Computed values

CaBi3Fe3TiO12 (R3) | hybrid DFT (HSE06) | density 7.240 g/cm³ | mean distance to the nearest neighbour 1.994 Å | lattice constant a 5.541 Å | lattice constant c 27.81 Å | mean distance from the Ca site to its 12 nearest neighbours 2.834 Å